Simulation summary

According to WC, monoclinic Cu2AgAsS4 (space group C2, no. 5) has a density of states within about 0.4 eV of the Fermi level of 0.208 states/eV per atom.

At the r2SCAN level, a V_Al^× center (site 2 of 3) in tetragonal Rh4PtAl5 (space group P4/mmm, no. 123) (40-atom cell, from the pure elements) shows a formation energy of 1.95 eV.